Calculated properties

With SevenNet-0 (machine-learned potential), we obtain for SrRuP in P4/nmm a bulk modulus of 34 GPa.

Calculations on Ca3Pt3Ni2PdGe6 in F222 with PBEsol yield a bulk modulus of 103 GPa.